{"compound": "TlNpTaO6", "space_group": "Imma", "method": "r2SCAN+U", "ΔHf [eV per atom]": -2.67}